Simulation summary

| Formula | Symmetry | Case | Method | Remark | Result | experiment |
|---|---|---|---|---|---|---|
| YSc2N3 | P-3m1, #164 | - | HSE06 (on a learned potential's structures, which DFT didn't relax again where its forces were small, with any size correction from that potential's own relaxations, and in HSE06's lattice) | here with no correction for the supercell's size | HSE06-calculated migration energy Em of Cu_i along the easiest route 0.708 eV | - |
| Ag2MgSiS4 | Pmn21, #31 | - | r²SCAN | - | ΔHf -0.8 eV atom⁻¹ | - |
| K3BiSe3 | P213, #198 | - | RPBE | relaxed again to an a axis 6% longer than its try's | DFT-RPBE adsorption energy E_ads of H 0.79 eV | - |
| silver dicyanamide | P3121, #152 | - | HSE06 | - | calculated Eg^dir 4.52 eV; calculated electronic band gap Eg with SOC included 4.36 eV | - |
| Zr5In4Al | P4/mmm, #123 | - | r2SCAN+rVV10 | - | ΔHf -0.5 eV atom⁻¹ | - |
| Mo2Ir2PtB5 | Imm2, #44 | (010)-oriented surface | RPBE | on the Ir side of (010), next to Ir and Mo | RPBE energy barrier for N2 dissociation from the molecularly adsorbed state 2.18 eV; Ea(N2(g) dissociative adsorption, RPBE) 1.52 eV; dissociative chemisorption energy of N2 with fragments on neighbouring sites at the RPBE level 0.52 eV; N2 dissociation TS energy (RPBE) 1.522 eV | - |
| Cs6SBr4 | R-3c, #167 | - | HSE06 | - | calculated Eg^dir 2.97 eV | - |
| orthorhombic strontium orthosilicate | - | - | HSE06 | - | calculated Eg^dir 6.21 eV; calculated electronic band gap Eg with SOC included 6.21 eV; density 4.54 g cm⁻³; E_compound − E_competing phases 9 meV atom⁻¹ | density 4.5 g/cm³ (orthorhombic, 298 K) |
| Bi2NiO6 | P42/mnm, #136 | - | HSE06 | - | calculated Eg^dir 0.78 eV; density 8.49 g cm⁻³; E_compound − E_competing phases 72 meV atom⁻¹ | - |
| GdFeO3-type SRO | - | (010)-oriented surface | r²SCAN | - | E_ads(H) from r2SCAN -0.915 eV; r²SCAN adsorption energy of CO -2.11 eV; r2SCAN adsorption energy of H relative to that of CO 1.20 eV | - |
| V5W3O20 | P1, #1 | - | r2SCAN+U | - | K0 121 GPa | - |
| LaGeBO5 | P31 | (10-10) surface | r²SCAN | - | adsorption energy E_ads of NH3 on a surface metal or metalloid cation -1.06 eV | - |
| MgGa2Al | Pnma | - | r2SCAN+rVV10 | - | density 4.43 g cm⁻³; E_compound − E_competing phases 52 meV atom⁻¹; E_coh 2.97 eV atom⁻¹; D(EF) 0.30 per eV per atom | - |
| wurtzite ZnS | P63mc | interstitial Ni | the study of a defect (r2SCAN, against HSE06's band edges) | - | defect formation energy (DFE) with EF at the center of the band gap, under defect-favoring growth conditions 2.04 eV; energy to form the interstitial from its elemental reservoir at a mid-gap Fermi level 2.04 eV | - |
| CdZnGe2As4 | I-4, #82 | - | the study of doping limits (r2SCAN, against HSE06's band edges) | - | n-type Fermi-level pinning position below the conduction band edge -0.24 eV; p-type dopability limit above the valence band edge -0.11 eV | - |
| Ag2Al2Te3Se | C2, #5 | - | r2SCAN+rVV10 | - | ΔHf -0.5 eV atom⁻¹ | - |
| cubic SrTiO3 | Pm-3m | - | r2SCANh | - | calculated Eg^dir 3.47 eV; calculated electronic band gap Eg with SOC included 3.09 eV; density 5.15 g cm⁻³ | smallest direct gap 3.74 eV (photoelectrolysis quantum efficiency), band gap 3.2 eV (cubic perovskite), density 5.12 g/cm³ (perovskite, from unit-cell volume) |
| In5SnSb3Te | P1, #1 | interstitial arsenic atom | a hydrogen-like model (on r2SCAN+rVV10's band mass) | a hydrogen-like estimate | EC − ED 0.00 eV; ionisation energy of the defect's deepest level with respect to the closer band edge 0.00 eV | - |
| Sc2Se2S | C2/m, #12 | - | r²SCAN | - | K0 55 GPa | - |
| orthorhombic MgGeN2 | Pna21 | - | G₀W₀@r2SCAN (with r2SCAN's spin-orbit coupling added) | - | calculated minimum direct band gap (G0W0+SOC) 4.63 eV; calculated energy difference between the lowest direct and fundamental quasiparticle gaps (G₀W₀ including spin–orbit coupling) 0.00 eV | - |
| Ca2Mg2Al15 | R-3m | (11-23) surface | r²SCAN | - | surface energy 0.8 J m-2 | - |
| ferroelectric barium aluminate | - | interstitial silver atom | r2SCAN, against HSE06's band edges | - | EC − ED 1.44 eV; ionisation energy of the defect's deepest level with respect to the closer band edge 1.44 eV; acceptor transition level relative to the valence band maximum 4.36 eV | - |
| Rh2ZrGa | I4/mmm | (114) surface | r²SCAN | - | surface energy 2.0 J m-2 | - |
| SrNb8O14 | Pbam | - | HSE06 with spin-orbit coupling | - | calculated band gap 0.9 eV | - |